* gaseous Sn(CH3)2: ωB97X-D3(BJ) electric dipole moment 0.45 D
* gaseous Mg(EtCp)(OH), name: (ethylcyclopentadienyl)(hydroxo)magnesium: ωB97M-V without VV10//ωB97X-D3(BJ) electric dipole moment 0.91 D
* gaseous Rh(CH3CH(CH3)O)(PF3)2: ωB97X-D3(BJ) electric dipole moment 2.74 D
* gaseous RuH(GeH3)(dmbd)(CO)2, dmbd: 2,3-dimethylbutadiene: ωB97X-D3(BJ) electric dipole moment 3.03 D
* gaseous Ga(SiCl3)F2: ωB97X-D3(BJ) electric dipole moment 2.30 D
* gaseous quartet Rh((CH3)3CNH)F5: ωB97X-D3(BJ) (remark: a species has a lower, rearranged form; a species is a high-lying quartet, not what would really form) electric dipole moment 8.23 D
* gaseous NbCp(CO)4: ωB97X-D3(BJ) electric dipole moment 3.51 D
* gaseous Hf(N(CH3)2)2(NH2NH)Cp: ωB97X-D3(BJ) electric dipole moment 2.45 D
* gaseous Mo2F8S2, the dimer of MoSF4, from the crystal with space group Pca21, 24 formula units per primitive cell: rev-vdW-DF2 electric dipole moment 0.00 D
* gaseous Ni(C9H21Si2)2 (C9H21Si2 has SMILES C[Si](C)(C)C=C[CH-][Si](C)(C)C), from the solid, SG P21/c, 4 formula units in the primitive cell, crystallographic disorder modelled as ordered: rev-vdW-DF2 electric dipole moment 0.34 D, Ni-C bond length (avg.) 2.013 Å
* gaseous TaBr4F: ωB97X-D3(BJ) electric dipole moment 0.15 D
* gaseous Y(allyl)3, name: tris(allyl)yttrium: ωB97M-V without VV10//ωB97X-D3(BJ) electric dipole moment 0.19 D
* gaseous Nb(C2H5)(CH3O)4: ωB97X-D3(BJ) electric dipole moment 1.73 D
* gaseous RhH(SH)Cl3: ωB97X-D3(BJ) (remark: a species has a lower, rearranged form) electric dipole moment 3.61 D
* neutral Lu atom interacting with a neutral Re atom in vacuum, lowest-energy state found, μ > 0 for Re(δ+) polarity: scalar-relativistic r2SCAN μ(R = 1.5 Å) -1.45 D, μ(R = 1.6 Å) -2.00 D, μ(R = 1.8 Å) -3.10 D, μ(R = 2 Å) -2.26 D, μ(R = 2.2 Å) -1.38 D
* gaseous RhH(C2H4)2(CH3O)(acac), acac: acetylacetonate: ωB97X-D3(BJ) electric dipole moment 3.13 D
* gaseous Fe(C15H23Si2)2 (C15H23Si2 has SMILES C[Si](C)(C)c1cc([Si](C)(C)C)[c-]2ccccc12), from the crystal with space group P21/c, 4 formula units per primitive cell: rev-vdW-DF2 electric dipole moment 0.34 D, Fe-C bond length (avg.) 2.074 Å
* gaseous Y(C13H28N3)3 (C13H28N3 has SMILES CC(C)N=C([N-]C(C)C)N(C(C)C)C(C)C), from the P21/c structure with 4 formula units per primitive unit cell, hypothetical, modelled on the Ce analogue's crystal packing: rev-vdW-DF2 electric dipole moment 0.85 D, Y-N bond length (avg.) 2.382 Å
* gaseous Nb(NH2NH)(CH3O)4: ωB97X-D3(BJ) electric dipole moment 2.36 D
* gaseous Ni(OH)(iPr-amd), name: (N,N'-diisopropylacetamidinato)(hydroxo)nickel: ωB97M-V without VV10//ωB97X-D3(BJ) electric dipole moment 4.26 D
* gaseous TaH3CpBr: ωB97X-D3(BJ) electric dipole moment 3.95 D
* gaseous RuH(OC6H5)(C2H5)Cp(CO): ωB97X-D3(BJ) (remark: a species has a lower, rearranged form) electric dipole moment 5.20 D
* gaseous SiCl3(hmds), name: (bis(trimethylsilyl)amino)trichlorosilane: ωB97M-V without VV10//ωB97X-D3(BJ) electric dipole moment 2.72 D
* gaseous Fe(C11H11ClSi) (C11H11ClSi has SMILES C[Si](Cl)(c1ccc[cH-]1)c1ccc[cH-]1), from the crystal with space group Cc, 2 formula units per primitive cell: rev-vdW-DF2 electric dipole moment 2.48 D, lowest harmonic wavenumber 75 cm⁻¹, Fe-C bond length (avg.) 2.035 Å
* gaseous Nb(SiMe3)F4, name: tetrafluoro(trimethylsilyl)niobium: ωB97M-V without VV10//ωB97X-D3(BJ) electric dipole moment 2.33 D
* gaseous Sb(N(CH3)2)2(NH2NH): ωB97X-D3(BJ) electric dipole moment 1.32 D
* gaseous Mo(OH)4: ωB97X-D3(BJ) electric dipole moment 2.45 D
* gaseous Cu4(O2CCF3)4, from the solid, SG P21/c, 4 formula units in the primitive cell, crystallographic disorder modelled as ordered: rev-vdW-DF2 electric dipole moment 0.05 D, Cu-O bond length (avg.) 1.860 Å, mean d(Cu···Cu), bridged 2.670 Å
* gaseous RhCl4F2: ωB97X-D3(BJ) (remark: a species has a lower, rearranged form) electric dipole moment 0.00 D